[PBEsol ΔSCF on r2SCAN+rVV10 geometries] bare, unpassivated (001) surface of the C54 polymorph of TiSi2, C atom (bonded to 2 H, C and S) of intact adsorbed EtSH, adsorbed at a surface density of 0.64 × 10¹⁴ per cm² (remark: not checked against measurements; the thin slab distorts; the surface is metastable, as it has a lower form): core-level C 1s binding-energy shift (relative to C bonded to 2 H, C and S in gaseous EtSH, after adding the adsorbate-free surface's work function) = -2.05 eV
[r2SCAN-D4//ωB97X-D3(BJ)] gas-phase ion-pair formation e⁻ + Ti(OiPr)4 → Ti(OiPr)3⁺ + OiPr⁻ + e⁻ (remark: not checked against measurements): Eth (thermochemical, 0 K) = 8.59 eV
[PBEsol on HSE06 geometries] bixbyite In2O3, (O(i) + O(i)) complex, q = +1, S = 1/2, approximately C1 symmetry: spin population summed over all In atoms = 0.00 electrons, spin population summed over all O atoms = 1.00 electrons
[r2SCAN] a-InGaZnO4 (cooling rate 3 K/ps), Zn atom (bonded to 4 O; 3.87 Å from the defect) at an O vacancy (charge 0; the missing O was bonded to 1 Ga and 2 Zn; nearest metals Ga at 1.4 Å, Zn at 1.8 Å, Zn at 1.9 Å, Ga at 2.9 Å and Ga at 3.0 Å) (remark: such values missed their lab check; a learned potential made the glass): ⁶⁷Zn quadrupole coupling constant (C_Q) = 26.1 MHz, EFG tensor asymmetry = 0.61
[HISS] O vacancy in the vicinity of the a-In3GaZn2O8/a-Al2O3 interface, layer: amorphous In3GaZn2O8, distance from interface 1: 6.8 Å, bonded atoms: 1 Ga + 1 In + 2 Zn, Fermi level: VBM of a-In3GaZn2O8, reference: O2 molecules (remark: one site in one model; includes a wider rearrangement of the stack; not converged with the cell's size; an unsure charge correction; a lower structure may be missing; not checked against measurements): E^f (q = +2) = -2.26 eV
[r2SCAN ΔSCF on HSE06 geometries] SiO2 film on Si3N4, N atom (bonded to 3 Si at 1.73 to 1.79 Å; 4.9 Å from the defect's centre; 3.1 Å into the amorphous Si3N4 from the interface) at an O vacancy (charge 0; 0.4 Å into the amorphous Si3N4 from the interface) in a stack (remark: atoms' shifts narrowly missed their lab check; one small model of the interface): EB(N 1s, with defect) − EB(N 1s, same atom without defect) = -0.03 eV
[RPBE//rev-vdW-DF2] CH3O adsorbed on Ru(0001) (remark: the same calculation in rev-vdW-DF2 missed its lab check): E_form (ref. CH4(g), H2O(g), H2(g)) = 1.18 eV
[r2SCAN ΔSCF] romarchite (OSn), In(Sn), charge -1, atom: O with 3 Sn at 2.17 to 2.19 Å and 1 In at 2.39 Å, 2.4 Å from the defect (remark: such values missed their lab check): O 1s core-level binding energy shift from the defect-free crystal = -0.38 eV, initial-state O 1s binding-energy shift with respect to the pristine crystal = -0.40 eV, ΔEB(O 1s) due to final-state effects (vs. the pristine host) = 0.02 eV
[HSE06 ΔSCF] monoclinic HfO2(001)/amorphous SiO2 stack, O atom (bonded to 4 Hf at 2.13 to 2.26 Å; 3.3 Å from the defect's centre; 5.1 Å into the monoclinic HfO2 from the interface) at interstitial H (charge +1; 4.8 Å into the monoclinic HfO2 from the interface) in a stack (remark: atoms' shifts narrowly missed their lab check; one small model of the interface): O 1s XPS peak shift on the binding-energy scale, measured from the mean position inside the defect-free monoclinic-phase HfO2 = 0.47 eV
[DD-RSH-CAM] AlSb, Mg(i) (remark: a lower state may be missing; the guest may have taken a host atom's site; a further charge may be stable; this method missed its lab check): lowest charge state that is stable = 0.00 e
[ωB97M-V//ωB97X-D3(BJ)] gaseous RuI3, name: ruthenium triiodide: Ru(4d) character of the hole left by vertical ionisation = 85 %, Ru(5s) character of the hole left by vertical ionisation = 8 %, I(5p) character of the hole left by vertical ionisation = 6 %, root-mean-square orbital radius r_rms of the electron removed by vertical ionization = 1.2 angstrom
[HSE06 on r2SCAN geometries] BN (space group No. 216), substitutional Ga solute on the B site at a coherent (111) twin boundary, rotational twin, charge state 0 (remark: not checked against measurements): segregation energy at the site closest to the fault plane (negative = bound) = -0.148 eV, segregation energy at the lowest-energy site near the fault (negative = bound) = -0.154 eV